DFT results

At the r2SCAN+D3(BJ) level, C₁₀H₄N₂S₂ in P2₁/c (biaxial ε∥ = +2%, (010) plane) shows a longest distance from S to its first shell of neighbours of 1.728 Å. According to MS-PBEl, Ni₃N₂ in R-3c has a volume of 9 Å³/atom.